1. elementary step CH$_3$CCHCCH$_3$* → CH$_3$CCHCCH$_2$* + H* at the Al/Ir-terminated (110) surface of IrAl: r2SCAN+rVV10//rev-vdW-DF2 (remark: not checked against measurements) reaction energy with each species adsorbed separately 0.23 eV